DFT results

According to r2SCAN, B substituting for N in ZrMo2N3 (P63/mcm) (5.56% B) has a density of states within about 0.4 eV of the Fermi energy of 0.414 states/eV per atom.
According to r²SCAN+SOC, a neutral H interstitial in Hf2ZrRhAu2Al3 (Amm2) (36-atom cell) has a density of states within about 0.4 eV of the Fermi energy of 0.433 states/eV per atom.
According to HSE06, an Al_Pt center in TaPt (Pmma) (site fraction 1/16) has a density of states within about 0.4 eV of the Fermi energy of 0.568 states/eV per atom.
According to r2SCAN, Ag substituting for Al in B2 NiAl (Pm-3m) (1 in 16) has a density of states within about 0.4 eV of the Fermi energy of 0.446 states/eV per atom.
According to HSE06, Sc3AsTe3 (P21/m) has a density of states within about 0.4 eV of the Fermi energy of 0.095 states/eV per atom.
According to r2SCAN, Hf5ZrC3N3 (Amm2) has a density of states within about 0.4 eV of the Fermi energy of 0.209 states/eV per atom.
According to SOGGA, a neutral Rh vacancy (next to 8 Rh and 4 Ti) in TiRh5Zn2 (I4/mmm) (32-atom cell) has a density of states within about 0.4 eV of the Fermi energy of 0.797 states/eV per atom.
At the PBEsol level, WMo5N3 (P3m1) shows a density of states within about 0.4 eV of the Fermi energy of 0.573 states/eV per atom.
At the MS-PBEl level, an Ir_Cu⁰ center in IrNiCu2Al4 (Cmm2) (32-atom simulation cell) shows a density of states within about 0.4 eV of the Fermi energy of 0.216 states/eV per atom.
At the PBEsol level, a Vac_Te⁰ center (site 3 of 4) in Th7Te12 (P-6) (38-atom simulation cell) shows a density of states within about 0.4 eV of the Fermi energy of 0.551 states/eV per atom.
According to r²SCAN+SOC, a Vac_Te⁰ center (site 1 of 2) in In5Te6 (C2/m) (33-atom simulation cell) has a density of states within about 0.4 eV of the Fermi energy of 0.332 states/eV per atom.
At the r²SCAN+SOC level, an Au_In center in Ti3In (Pm-3m) (site fraction 1/8) shows a density of states within about 0.4 eV of the Fermi energy of 1.223 states/eV per atom.